Relaxed structures from a DFT study of In on Si's site at the Si core of the basal 90° Shockley partial in SiC (P63mc)

They can include metastable forms and reference structures, such as a clean host or a free molecule. Learned potentials proposed many of the starting structures, and made any amorphous part.

The defect in the dipole's cell (C448InSi447, net moment 1 μB), relaxed in r2SCAN:
896
Lattice="19.5527 -20.1928 -1.5565 17.7566 20.1928 1.5522 0 0 12.3107" pbc="T T T"
Si 8.976 -2.385 -0.185
C 8.891 -5.502 -0.063
C 17.578 -17.966 -0.015
Si 19.37 -17.343 -0.01
C 19.454 -15.45 -0.011
Si 15.939 -14.795 -0.012
Si 21.243 -14.824 -0.012
C 15.969 -12.905 -0.012
C 21.282 -12.923 -0.013
Si 14.206 -12.273 -0.012
Si 19.512 -12.289 -0.012
Si 24.853 -12.31 -0.02
C 14.204 -10.4 -0.013
C 19.52 -10.397 -0.011
C 24.865 -10.4 -0.015
Si 12.43 -9.788 -0.014
Si 17.742 -9.766 -0.011
Si 23.083 -9.758 -0.012
Si 28.434 -9.762 -0.017
C 12.411 -7.915 -0.019
C 17.719 -7.873 -0.01
C 23.072 -7.85 -0.009
C 28.446 -7.834 -0.01
Si 8.884 -7.35 -0.035
Si 14.171 -7.282 -0.012
Si 19.489 -7.242 -0.009
Si 24.855 -7.203 -0.01
Si 30.243 -7.219 -0.011
C 14.129 -5.405 -0.008
C 19.433 -5.351 -0.006
C 24.819 -5.301 -0.003
C 30.28 -5.314 -0.009
Si 10.645 -4.886 -0.019
Si 5.411 -4.81 -0.021
Si 15.873 -4.748 -0.006
Si 21.199 -4.708 -0.007
Si 32.098 -4.698 -0.006
C 10.654 -3.055 -0.009
C 5.494 -2.925 -0.019
C 15.772 -2.857 0.002
C 21.082 -2.811 -0.008
C 32.219 -2.792 0.005
Si 13.988 -2.254 0.004
Si 3.794 -2.237 0.01
Si 19.264 -2.2 -0.003
Si 24.65 -2.142 0.04
Si 30.441 -2.138 -0.025
C 13.784 -0.366 0.028
C 19.055 -0.313 0.001
C 36.013 -0.304 -0.006
Si 26.602 -4.616 0.051
C 4.057 -0.345 0.071
Si 5.934 0.244 0.122
Si 11.991 0.229 0.071
C 26.454 -2.742 0.26
Si 27.213 0.605 0.29
Si 9.406 0.205 1.202
C 8.074 -3.026 1.362
C 8.968 2.095 1.413
C 20.231 -17.98 1.532
C 22.119 -15.467 1.529
C 16.804 -15.434 1.526
Si 23.92 -14.851 1.521
Si 18.583 -14.809 1.526
C 13.325 -12.881 1.527
C 18.622 -12.913 1.526
C 23.953 -12.94 1.521
Si 16.856 -12.282 1.526
Si 22.178 -12.296 1.525
C 11.549 -10.408 1.526
C 16.859 -10.399 1.527
C 22.19 -10.397 1.527
C 27.54 -10.411 1.522
Si 9.773 -9.803 1.524
Si 15.084 -9.775 1.527
Si 20.408 -9.763 1.528
Si 25.761 -9.756 1.525
C 9.765 -7.94 1.511
C 15.062 -7.893 1.526
C 20.389 -7.864 1.53
C 25.762 -7.835 1.529
Si 11.53 -7.323 1.526
Si 16.823 -7.257 1.529
Si 22.166 -7.228 1.53
Si 27.553 -7.193 1.535
C 6.259 -5.454 1.515
C 11.509 -5.462 1.529
C 16.77 -5.371 1.533
C 22.113 -5.333 1.534
Si 8.031 -4.875 1.457
Si 13.242 -4.786 1.53
Si 18.525 -4.727 1.533
Si 23.887 -4.678 1.534
Si 29.383 -4.664 1.528
C 2.895 -2.87 1.541
C 13.167 -2.896 1.542
C 18.409 -2.833 1.536
C 29.444 -2.755 1.523
Si 6.375 -2.357 1.526
Si 11.396 -2.31 1.526
Si 16.608 -2.217 1.543
Si 21.925 -2.181 1.543
Si 33.143 -2.18 1.535
C 21.689 -0.292 1.538
C 33.361 -0.283 1.502
Si 19.887 0.329 1.544
Si 35.164 0.335 1.525
Si 29.913 0.405 1.507
Si 25.014 0.547 1.459
C 19.723 2.222 1.545
Si 5.182 2.797 1.544
Si 10.752 2.757 1.515
Si 16.152 2.821 1.547
Si 21.464 2.871 1.545
Si 31.858 2.895 1.54
C 5.248 4.697 1.535
C 10.688 4.659 1.531
C 16.067 4.712 1.543
C 21.394 4.754 1.548
C 31.919 4.78 1.541
Si 7.056 5.308 1.508
Si 12.469 5.315 1.54
Si 17.836 5.356 1.544
Si 28.426 5.466 1.547
C 7.077 7.228 1.526
C 12.444 7.224 1.541
C 17.798 7.251 1.544
C 23.117 7.289 1.549
C 28.425 7.328 1.542
Si 10.655 7.852 1.537
Si 16.013 7.869 1.543
Si 21.34 7.891 1.545
Si 26.65 7.922 1.548
C 10.659 9.769 1.542
C 16.009 9.763 1.544
C 21.329 9.768 1.543
C 26.644 9.781 1.538
Si 14.231 10.399 1.543
Si 19.558 10.398 1.543
Si 24.868 10.388 1.54
C 14.256 12.305 1.546
C 19.574 12.288 1.544
C 24.867 12.254 1.535
Si 16.044 12.928 1.546
Si 21.349 12.901 1.542
C 16.103 14.822 1.549
C 21.393 14.782 1.543
Si 17.898 15.449 1.549
C 27.561 -5.281 1.551
C 23.744 -2.78 1.551
Si 27.612 -2.121 1.616
C 11.155 -0.421 1.592
C 1.347 -0.317 1.55
C 16.39 -0.331 1.56
Si 3.154 0.303 1.567
Si 14.569 0.285 1.584
C 3.353 2.194 1.55
C 14.381 2.177 1.551
C 30.076 2.292 1.553
C 24.919 2.386 1.556
Si 26.669 3.015 1.614
C 26.66 4.861 1.576
Si 23.142 5.413 1.555
C 18.015 17.346 1.555
Si 16.267 17.992 1.553
C 28.075 -0.231 1.704
C 6.747 -0.521 1.758
C 8.279 -0.526 2.472
Si 8.81 -2.356 2.906
Si 8.884 -7.337 3.045
C 8.88 -5.478 3.02
Si 10.619 -4.83 3.049
C 30.79 -0.252 3.002
C 24.4 -0.242 3.022
Si 32.552 0.36 3.044
Si 7.942 2.719 2.971
C 7.954 4.641 3.026
C 17.572 -17.966 3.064
Si 19.365 -17.342 3.068
C 19.451 -15.449 3.066
Si 15.948 -14.783 3.066
Si 21.24 -14.823 3.065
C 15.976 -12.898 3.066
C 21.281 -12.922 3.064
Si 14.208 -12.276 3.068
Si 19.51 -12.289 3.066
Si 24.855 -12.313 3.058
C 14.206 -10.404 3.066
C 19.519 -10.397 3.067
C 24.866 -10.401 3.063
Si 12.432 -9.792 3.064
Si 17.741 -9.767 3.067
Si 23.084 -9.757 3.066
Si 28.434 -9.765 3.064
C 12.418 -7.925 3.059
C 17.718 -7.875 3.068
C 23.076 -7.846 3.068
C 28.446 -7.839 3.073
Si 14.173 -7.283 3.063
Si 19.487 -7.243 3.069
Si 24.86 -7.201 3.068
Si 30.238 -7.212 3.074
C 14.132 -5.406 3.065
C 19.43 -5.354 3.072
C 24.83 -5.289 3.07
C 30.267 -5.292 3.081
Si 5.412 -4.816 3.064
Si 15.872 -4.746 3.071
Si 21.195 -4.71 3.072
Si 32.092 -4.702 3.073
Si 26.625 -4.626 3.078
C 5.5 -2.939 3.072
C 10.576 -2.936 3.057
C 15.768 -2.853 3.079
C 21.066 -2.816 3.078
C 32.185 -2.803 3.075
C 26.568 -2.692 3.11
Si 3.79 -2.247 3.08
Si 13.978 -2.247 3.086
Si 19.255 -2.201 3.078
Si 24.675 -2.137 3.053
Si 30.405 -2.124 3.062
C 13.698 -0.366 3.141
C 3.975 -0.349 3.109
C 19.042 -0.315 3.076
C 36.004 -0.303 3.075
Si 5.768 0.241 3.146
Si 0.506 0.321 3.093
Si 17.243 0.311 3.088
Si 22.533 0.363 3.062
C 6.069 2.131 3.067
C 11.662 2.119 3.086
C 17.068 2.204 3.084
C 22.354 2.25 3.085
C 32.704 2.254 3.074
Si 2.487 2.83 3.092
Si 13.452 2.782 3.09
Si 18.821 2.845 3.082
Si 24.068 2.936 3.115
Si 34.483 2.869 3.075
Si 29.277 3.003 3.094
C 13.377 4.68 3.081
C 18.739 4.731 3.082
C 24.029 4.805 3.101
C 29.298 4.854 3.081
Si 9.758 5.278 3.065
Si 15.156 5.334 3.083
Si 20.497 5.377 3.085
Si 31.07 5.438 3.081
Si 25.78 5.456 3.11
C 9.758 7.205 3.075
C 15.123 7.237 3.082
C 20.462 7.265 3.083
C 25.768 7.319 3.091
Si 7.978 7.862 3.069
Si 13.334 7.858 3.082
Si 18.682 7.879 3.082
Si 23.992 7.911 3.087
Si 29.311 7.923 3.082
C 13.335 9.762 3.083
C 18.673 9.765 3.082
C 23.984 9.775 3.08
Si 11.556 10.412 3.083
Si 16.9 10.398 3.082
Si 22.211 10.394 3.081
C 11.576 12.332 3.088
C 16.923 12.296 3.084
C 22.219 12.273 3.08
Si 13.372 12.945 3.086
Si 18.702 12.918 3.084
Si 23.992 12.871 3.073
C 13.424 14.844 3.09
C 18.759 14.808 3.086
Si 20.543 15.428 3.084
Si 15.232 15.464 3.089
C 15.35 17.363 3.096
Si 18.918 17.979 3.095
Si 11.82 0.22 3.188
C 27.525 2.386 3.152
Si 27.861 0.575 3.451
Si 8.341 0.214 4.293
C 8.06 -3.005 4.496
Si 29.964 0.535 4.475
C 8.796 2.081 4.503
C 20.23 -17.979 4.605
Si 22.037 -17.359 4.61
C 22.118 -15.465 4.603
C 16.803 -15.436 4.605
Si 18.583 -14.811 4.606
Si 23.919 -14.85 4.596
C 13.322 -12.889 4.606
C 18.622 -12.914 4.605
C 23.953 -12.939 4.596
Si 16.856 -12.282 4.606
Si 22.178 -12.296 4.602
C 11.55 -10.408 4.603
C 16.859 -10.398 4.606
C 22.19 -10.396 4.604
C 27.539 -10.414 4.599
Si 9.774 -9.804 4.598
Si 15.084 -9.774 4.605
Si 20.409 -9.762 4.605
Si 25.761 -9.756 4.603
C 9.766 -7.942 4.584
C 15.061 -7.891 4.604
C 20.391 -7.861 4.607
C 25.761 -7.832 4.608
Si 11.529 -7.321 4.589
Si 16.822 -7.256 4.607
Si 22.169 -7.224 4.608
Si 27.548 -7.185 4.612
C 6.26 -5.46 4.597
C 11.508 -5.457 4.582
C 16.768 -5.372 4.61
C 22.122 -5.326 4.61
C 27.538 -5.254 4.623
Si 8.023 -4.866 4.556
Si 13.248 -4.797 4.604
Si 18.522 -4.727 4.611
Si 23.901 -4.672 4.609
Si 29.341 -4.613 4.607
C 2.899 -2.865 4.62
C 13.182 -2.917 4.614
C 18.402 -2.834 4.615
C 23.798 -2.767 4.604
C 29.34 -2.636 4.602
Si 11.415 -2.363 4.627
Si 6.379 -2.298 4.609
Si 16.606 -2.218 4.619
Si 21.94 -2.178 4.607
Si 33.129 -2.18 4.606
C 1.363 -0.317 4.64
C 16.402 -0.331 4.626
C 21.685 -0.294 4.588
C 33.351 -0.284 4.6
Si 14.593 0.287 4.642
Si 19.884 0.328 4.607
Si 35.156 0.336 4.613
Si 25.112 0.391 4.618
C 3.368 2.188 4.634
C 14.396 2.18 4.624
C 19.718 2.221 4.619
C 24.955 2.289 4.638
C 30.136 2.386 4.62
Si 10.683 2.684 4.599
Si 5.202 2.782 4.627
Si 16.159 2.824 4.622
Si 21.458 2.869 4.623
Si 31.889 2.935 4.617
C 10.655 4.618 4.61
C 5.255 4.687 4.615
C 16.071 4.713 4.621
C 21.391 4.754 4.622
C 26.659 4.84 4.649
C 31.938 4.807 4.618
Si 7.063 5.294 4.587
Si 12.452 5.294 4.617
Si 17.838 5.357 4.621
Si 23.137 5.421 4.629
Si 28.425 5.451 4.632
C 7.08 7.22 4.604
C 12.436 7.212 4.618
C 17.8 7.251 4.621
C 23.114 7.294 4.624
C 28.425 7.319 4.623
Si 10.653 7.851 4.615
Si 16.014 7.869 4.62
Si 21.338 7.894 4.622
Si 26.651 7.921 4.626
C 10.659 9.766 4.619
C 16.01 9.763 4.621
C 21.328 9.769 4.62
C 26.644 9.779 4.616
Si 14.232 10.401 4.621
Si 19.558 10.398 4.621
Si 24.869 10.389 4.617
C 14.257 12.307 4.623
C 19.574 12.287 4.622
C 24.868 12.258 4.612
Si 16.045 12.928 4.623
Si 21.348 12.9 4.62
C 16.104 14.822 4.626
C 21.392 14.78 4.621
Si 17.898 15.45 4.627
C 18.014 17.349 4.634
Si 16.265 17.992 4.632
Si 27.38 -2.068 4.671
C 6.595 -0.402 4.688
Si 3.182 0.298 4.666
Si 26.665 2.981 4.681
C 11.025 -0.534 4.837
C 26.887 -0.226 4.797
C 9.484 -0.554 5.513
Si 8.976 -2.385 5.971
C 17.579 -17.966 6.14
Si 19.37 -17.343 6.145
C 19.454 -15.45 6.144
Si 15.938 -14.796 6.143
Si 21.243 -14.824 6.143
C 15.969 -12.906 6.143
C 21.283 -12.922 6.142
Si 14.206 -12.273 6.143
Si 19.512 -12.289 6.143
Si 24.853 -12.311 6.135
C 14.204 -10.4 6.142
C 19.52 -10.397 6.144
C 24.865 -10.401 6.141
Si 12.43 -9.788 6.141
Si 17.742 -9.766 6.144
Si 23.084 -9.757 6.143
Si 28.435 -9.766 6.138
C 12.411 -7.915 6.136
C 17.719 -7.874 6.145
C 23.075 -7.846 6.146
C 28.446 -7.842 6.143
Si 8.884 -7.35 6.12
Si 14.171 -7.282 6.143
Si 19.488 -7.242 6.147
Si 24.859 -7.199 6.148
Si 30.239 -7.213 6.136
C 8.891 -5.502 6.092
C 14.129 -5.405 6.147
C 19.432 -5.352 6.148
C 30.267 -5.296 6.131
Si 10.645 -4.886 6.136
Si 5.412 -4.811 6.134
Si 21.196 -4.708 6.148
Si 32.087 -4.696 6.141
C 10.654 -3.055 6.147
C 5.495 -2.925 6.136
C 21.071 -2.812 6.144
C 32.171 -2.788 6.136
Si 30.377 -2.119 6.127
C 24.228 -0.26 6.112
C 36.011 -0.304 6.145
C 30.638 -0.222 6.078
Si 22.483 0.351 6.137
Si 32.494 0.367 6.123
C 11.689 2.121 6.142
Si 7.953 2.723 6.09
C 7.957 4.644 6.125
Si 9.759 5.281 6.144
Si 7.978 7.861 6.146
C 24.828 -5.287 6.153
Si 15.873 -4.748 6.15
Si 26.623 -4.623 6.18
C 15.771 -2.857 6.159
C 26.564 -2.689 6.21
Si 13.988 -2.254 6.16
Si 3.795 -2.237 6.165
Si 19.258 -2.199 6.151
Si 24.637 -2.123 6.169
C 13.784 -0.366 6.184
C 4.057 -0.345 6.226
C 19.049 -0.313 6.156
Si 11.991 0.229 6.227
Si 0.5 0.322 6.165
Si 17.237 0.311 6.168
C 6.099 2.14 6.183
C 17.066 2.204 6.164
C 22.342 2.249 6.155
C 32.696 2.254 6.153
C 27.51 2.36 6.227
Si 13.464 2.794 6.154
Si 18.821 2.842 6.161
Si 24.06 2.941 6.16
Si 29.266 2.947 6.177
Si 34.48 2.866 6.157
C 13.382 4.686 6.156
C 18.739 4.729 6.161
C 24.024 4.809 6.159
C 29.292 4.821 6.168
Si 15.159 5.337 6.158
Si 20.497 5.376 6.162
Si 31.063 5.426 6.159
Si 25.778 5.453 6.18
C 9.759 7.207 6.152
C 15.125 7.238 6.159
C 20.463 7.264 6.161
C 25.767 7.318 6.166
Si 13.334 7.857 6.156
Si 18.682 7.879 6.161
Si 23.992 7.91 6.162
Si 29.311 7.923 6.159
C 13.336 9.761 6.157
C 18.674 9.765 6.16
C 23.984 9.775 6.157
Si 11.557 10.41 6.158
Si 16.9 10.398 6.16
Si 22.211 10.394 6.159
C 11.579 12.326 6.161
C 16.923 12.295 6.161
C 22.219 12.272 6.158
Si 13.373 12.944 6.162
Si 18.703 12.918 6.161
Si 23.992 12.868 6.153
C 13.424 14.844 6.165
C 18.76 14.808 6.163
Si 20.544 15.431 6.163
Si 15.231 15.463 6.164
C 15.34 17.363 6.167
Si 18.922 17.98 6.174
Si 5.934 0.244 6.277
Si 27.163 0.542 6.53
Si 9.406 0.205 7.357
C 8.074 -3.026 7.518
Si 8.031 -4.875 7.612
Si 25.068 0.541 7.568
C 8.968 2.095 7.568
C 20.232 -17.981 7.687
C 22.119 -15.467 7.684
C 16.805 -15.434 7.681
Si 23.92 -14.851 7.677
Si 18.584 -14.809 7.682
C 13.327 -12.879 7.683
C 18.622 -12.913 7.682
C 23.953 -12.94 7.676
Si 16.856 -12.282 7.681
Si 22.178 -12.296 7.68
C 11.549 -10.407 7.681
C 16.859 -10.398 7.682
C 22.19 -10.397 7.682
C 27.54 -10.412 7.677
Si 9.773 -9.803 7.678
Si 15.084 -9.775 7.682
Si 20.408 -9.763 7.683
Si 25.761 -9.756 7.68
C 9.765 -7.94 7.666
C 15.062 -7.893 7.681
C 20.389 -7.864 7.685
C 25.762 -7.836 7.684
Si 11.53 -7.323 7.681
Si 16.823 -7.256 7.684
Si 22.166 -7.228 7.686
Si 27.553 -7.195 7.686
C 6.259 -5.454 7.671
C 11.509 -5.463 7.685
C 16.771 -5.371 7.688
C 22.113 -5.333 7.687
C 27.563 -5.286 7.691
Si 13.242 -4.786 7.685
Si 18.525 -4.727 7.689
Si 23.887 -4.676 7.691
Si 29.389 -4.669 7.687
C 2.894 -2.87 7.696
C 13.167 -2.896 7.698
C 18.41 -2.832 7.693
C 23.744 -2.781 7.681
C 29.459 -2.768 7.69
Si 6.375 -2.357 7.681
Si 11.396 -2.31 7.682
Si 16.608 -2.217 7.699
Si 21.926 -2.178 7.685
Si 33.146 -2.181 7.67
Si 27.637 -2.115 7.732
C 11.155 -0.421 7.748
C 1.346 -0.317 7.704
C 16.392 -0.331 7.717
C 21.681 -0.292 7.688
C 33.364 -0.284 7.652
Si 3.153 0.303 7.722
Si 14.57 0.285 7.74
Si 19.888 0.329 7.698
Si 35.164 0.335 7.677
Si 29.92 0.384 7.681
C 3.353 2.194 7.705
C 14.382 2.177 7.707
C 19.72 2.222 7.698
C 30.082 2.284 7.713
C 24.907 2.396 7.71
Si 5.182 2.797 7.699
Si 10.752 2.757 7.671
Si 16.153 2.821 7.703
Si 21.462 2.868 7.697
Si 31.857 2.891 7.698
C 5.248 4.697 7.69
C 10.688 4.658 7.686
C 16.068 4.711 7.699
C 21.393 4.753 7.701
C 31.92 4.779 7.697
C 26.66 4.86 7.725
Si 7.056 5.307 7.663
Si 12.469 5.314 7.695
Si 17.837 5.355 7.699
Si 23.141 5.414 7.704
Si 28.425 5.464 7.702
C 7.077 7.228 7.682
C 12.445 7.223 7.696
C 17.799 7.25 7.699
C 23.116 7.291 7.701
C 28.425 7.327 7.697
Si 10.655 7.85 7.692
Si 16.013 7.868 7.699
Si 21.34 7.892 7.7
Si 26.65 7.922 7.702
C 10.66 9.765 7.695
C 16.009 9.762 7.699
C 21.329 9.768 7.698
C 26.644 9.781 7.693
Si 14.232 10.398 7.698
Si 19.558 10.398 7.699
Si 24.868 10.387 7.695
C 14.258 12.303 7.699
C 19.575 12.287 7.699
C 24.867 12.254 7.69
Si 16.045 12.927 7.7
Si 21.349 12.901 7.697
C 16.104 14.821 7.701
C 21.393 14.782 7.698
Si 17.898 15.449 7.702
C 18.015 17.346 7.706
Si 16.268 17.992 7.702
Si 26.659 3.008 7.752
C 6.747 -0.522 7.913
C 28.145 -0.243 7.892
C 8.278 -0.526 8.627
C 26.471 -2.753 9.051
Si 8.81 -2.356 9.061
Si 7.942 2.719 9.127
C 17.574 -17.966 9.22
Si 19.367 -17.342 9.224
C 19.451 -15.449 9.221
Si 15.949 -14.783 9.221
Si 21.241 -14.823 9.221
C 15.976 -12.898 9.222
C 21.281 -12.922 9.219
Si 14.21 -12.274 9.222
Si 19.511 -12.289 9.221
Si 24.855 -12.312 9.213
C 14.207 -10.402 9.221
C 19.519 -10.397 9.222
C 24.867 -10.401 9.219
Si 12.432 -9.792 9.219
Si 17.741 -9.767 9.222
Si 23.083 -9.759 9.221
Si 28.434 -9.762 9.22
C 12.418 -7.925 9.215
C 17.718 -7.875 9.223
C 23.072 -7.852 9.224
C 28.446 -7.835 9.228
Si 8.883 -7.337 9.201
Si 14.173 -7.283 9.219
Si 19.488 -7.242 9.224
Si 24.855 -7.205 9.224
Si 30.244 -7.221 9.222
C 8.879 -5.478 9.175
C 14.132 -5.406 9.22
C 19.432 -5.352 9.227
C 24.82 -5.306 9.224
C 30.285 -5.32 9.223
Si 5.412 -4.816 9.22
Si 10.619 -4.83 9.205
Si 15.873 -4.746 9.227
Si 21.198 -4.709 9.228
Si 32.106 -4.707 9.22
Si 26.606 -4.623 9.201
C 5.499 -2.939 9.228
C 10.576 -2.936 9.212
C 15.769 -2.853 9.235
C 21.077 -2.814 9.231
C 32.242 -2.813 9.207
Si 3.789 -2.247 9.235
Si 13.979 -2.248 9.242
Si 19.263 -2.201 9.234
Si 24.678 -2.133 9.179
Si 30.482 -2.146 9.212
C 19.05 -0.314 9.235
C 30.822 -0.261 9.167
C 36.004 -0.303 9.228
C 24.391 -0.233 9.157
Si 0.506 0.321 9.247
Si 17.247 0.311 9.245
Si 22.549 0.361 9.202
Si 32.565 0.356 9.205
C 6.069 2.131 9.222
C 11.662 2.119 9.242
C 17.07 2.204 9.24
C 22.347 2.251 9.236
C 32.709 2.252 9.23
Si 2.487 2.83 9.247
Si 13.453 2.782 9.246
Si 18.823 2.844 9.237
Si 34.485 2.869 9.23
Si 29.278 3.009 9.242
C 7.954 4.641 9.181
C 13.377 4.68 9.236
C 18.741 4.731 9.238
C 29.302 4.859 9.236
Si 9.758 5.278 9.22
Si 15.157 5.334 9.239
Si 20.499 5.377 9.239
Si 31.072 5.44 9.236
C 9.758 7.205 9.23
C 15.123 7.236 9.238
C 20.463 7.265 9.239
C 25.768 7.321 9.245
Si 7.978 7.862 9.224
Si 13.334 7.857 9.237
Si 18.683 7.879 9.238
Si 23.992 7.91 9.24
Si 29.311 7.923 9.236
C 13.335 9.762 9.237
C 18.674 9.765 9.237
C 23.983 9.775 9.235
Si 11.556 10.412 9.233
Si 16.9 10.398 9.238
Si 22.211 10.394 9.236
C 11.576 12.33 9.233
C 16.922 12.296 9.239
C 22.218 12.273 9.235
Si 13.372 12.943 9.235
Si 18.702 12.918 9.239
Si 23.991 12.871 9.229
C 13.425 14.842 9.232
C 18.759 14.808 9.241
Si 20.543 15.428 9.239
Si 15.232 15.463 9.238
C 15.352 17.362 9.234
Si 18.917 17.979 9.248
C 13.699 -0.366 9.297
C 3.974 -0.349 9.264
Si 5.767 0.241 9.301
Si 11.82 0.22 9.343
C 27.529 2.41 9.288
Si 24.056 2.951 9.251
C 24.024 4.818 9.252
Si 25.778 5.457 9.259
Si 27.849 0.598 9.589
Si 8.34 0.214 10.449
Si 29.968 0.527 10.623
C 9.766 -7.942 10.739
Si 11.529 -7.321 10.745
C 11.508 -5.457 10.738
Si 8.022 -4.866 10.711
C 8.059 -3.005 10.651
C 29.614 -2.747 10.748
C 21.709 -0.291 10.748
Si 25.078 0.439 10.746
C 8.796 2.082 10.658
Si 7.063 5.294 10.743
C 20.23 -17.979 10.762
Si 22.037 -17.359 10.765
C 22.118 -15.465 10.758
C 16.803 -15.436 10.76
Si 18.583 -14.81 10.761
Si 23.919 -14.849 10.752
C 13.323 -12.885 10.761
C 18.622 -12.914 10.761
C 23.953 -12.939 10.752
Si 16.857 -12.281 10.761
Si 22.178 -12.297 10.757
C 11.55 -10.407 10.758
C 16.859 -10.398 10.762
C 22.189 -10.398 10.76
C 27.54 -10.413 10.754
Si 9.774 -9.804 10.754
Si 15.084 -9.773 10.76
Si 20.409 -9.762 10.761
Si 25.763 -9.753 10.758
C 15.061 -7.89 10.76
C 20.391 -7.861 10.763
C 25.764 -7.831 10.763
Si 16.823 -7.256 10.762
Si 22.169 -7.225 10.763
Si 27.549 -7.165 10.766
C 6.259 -5.46 10.752
C 16.77 -5.371 10.765
C 22.122 -5.326 10.765
C 27.544 -5.223 10.776
Si 13.248 -4.797 10.759
Si 18.524 -4.727 10.767
Si 23.905 -4.674 10.763
Si 29.398 -4.639 10.759
C 2.897 -2.865 10.776
C 13.181 -2.917 10.769
C 18.408 -2.834 10.771
C 23.815 -2.765 10.761
Si 11.415 -2.363 10.782
Si 6.379 -2.298 10.764
Si 16.61 -2.218 10.774
Si 21.958 -2.179 10.764
Si 33.149 -2.184 10.762
In 27.522 -2.086 10.815
C 6.595 -0.402 10.843
C 1.362 -0.317 10.795
C 16.405 -0.331 10.782
C 33.363 -0.286 10.761
Si 3.181 0.298 10.822
Si 14.595 0.287 10.797
Si 19.896 0.329 10.766
Si 35.162 0.335 10.771
C 3.368 2.188 10.789
C 14.398 2.18 10.78
C 19.72 2.221 10.776
C 24.93 2.328 10.783
C 30.135 2.386 10.774
Si 10.683 2.684 10.754
Si 5.202 2.782 10.783
Si 16.16 2.824 10.778
Si 21.459 2.869 10.774
Si 31.889 2.934 10.77
Si 26.657 2.989 10.817
C 10.655 4.618 10.766
C 5.255 4.687 10.77
C 16.072 4.713 10.776
C 21.393 4.754 10.779
C 26.658 4.848 10.801
C 31.939 4.807 10.773
Si 12.452 5.294 10.772
Si 17.839 5.357 10.777
Si 23.137 5.425 10.783
Si 28.424 5.457 10.782
C 7.08 7.22 10.759
C 12.436 7.213 10.773
C 17.8 7.251 10.777
C 23.114 7.297 10.781
C 28.425 7.322 10.777
Si 10.653 7.853 10.769
Si 16.014 7.869 10.776
Si 21.338 7.894 10.778
Si 26.651 7.922 10.781
C 10.659 9.769 10.773
C 16.009 9.764 10.776
C 21.328 9.77 10.776
C 26.644 9.78 10.771
Si 14.231 10.401 10.775
Si 19.557 10.398 10.776
Si 24.868 10.389 10.772
C 14.256 12.307 10.777
C 19.573 12.287 10.777
C 24.868 12.258 10.767
Si 16.044 12.928 10.777
Si 21.348 12.9 10.775
C 16.103 14.823 10.779
C 21.392 14.78 10.776
Si 17.897 15.45 10.78
C 18.014 17.349 10.786
Si 16.264 17.992 10.781
C 26.813 -0.035 10.938
C 11.025 -0.534 10.992
C 9.483 -0.554 11.668
C 30.64 -0.228 12.235
Si 7.953 2.723 12.246
C 24.268 -0.253 12.283
Si 0.501 0.322 12.322
Si 17.24 0.311 12.323
Si 22.491 0.361 12.304
Si 32.5 0.367 12.279
C 6.099 2.14 12.338
C 11.689 2.121 12.298
C 17.067 2.204 12.32
C 22.344 2.253 12.316
C 32.696 2.254 12.309
Si 13.465 2.794 12.309
Si 18.823 2.842 12.317
Si 34.481 2.866 12.312
Si 24.058 2.953 12.306
Si 29.276 2.968 12.326
C 7.958 4.644 12.281
C 13.382 4.687 12.312
C 18.74 4.73 12.317
C 24.025 4.814 12.322
C 29.295 4.833 12.321
Si 9.759 5.282 12.3
Si 15.16 5.338 12.313
Si 20.498 5.376 12.318
Si 31.066 5.431 12.312
Si 25.78 5.454 12.335
C 9.759 7.208 12.307
C 15.125 7.238 12.314
C 20.463 7.264 12.317
C 25.768 7.318 12.322
Si 7.978 7.862 12.301
Si 13.335 7.857 12.311
Si 18.682 7.879 12.316
Si 23.992 7.91 12.319
Si 29.311 7.925 12.314
C 13.337 9.761 12.313
C 18.673 9.765 12.315
C 23.984 9.775 12.313
Si 11.558 10.409 12.313
Si 16.899 10.398 12.315
Si 22.211 10.394 12.314
C 11.58 12.323 12.317
C 16.921 12.297 12.317
C 22.218 12.272 12.313
Si 13.373 12.943 12.318
Si 18.702 12.919 12.316
Si 23.992 12.868 12.308
C 13.428 14.843 12.321
C 18.758 14.809 12.319
Si 20.543 15.431 12.318
Si 15.234 15.463 12.32
C 15.354 17.361 12.324
Si 18.919 17.98 12.329
C 27.513 2.405 12.39
